Simulation summary

According to PBE, MnRuPt3Ni3 (space group P4mm) (+3% biaxial strain in the (001) plane) has a magnetic moment per atom of 1.00 μB per atom.